Crystal; Symmetry; Method; Result
Lu3NaO12Rb4Ta2; P2_12_12; r2SCANh; static permittivity 14.1
B3BiC3Lu2Pt; R3; HSE06; calculated least direct gap 0.32 eV